First-principles data

## monoclinic InIrO4 (No. 14), double counting: following, kelvin: 600
r2SCAN+DMFT at 600 K, paramagnetic results
paramagnetic DMFT band gap: 0.0 eV

## monoclinic Y3FeGe3 (No. 12), double counting: fixed, kelvin: 600
r2SCAN+DMFT at 600 K with a fixed double counting, paramagnetic results
paramagnetic DMFT band gap: 0.0 eV
max. long-lived local moment m_z (DMFT, PM phase): 1.08 Bohr magnetons
maximum root-mean-square z component of the instantaneous local moment in DMFT: 2.08 Bohr magnetons

## xifengite (Fe5Si3), double counting: fixed, kelvin: 600
r2SCAN+DMFT at 600 K with a fixed double counting, paramagnetic results
paramagnetic DMFT band gap: 0.0 eV
experiment: Fe5Si3 (P63/mcm): band gap = 0 eV (metallic, no gap)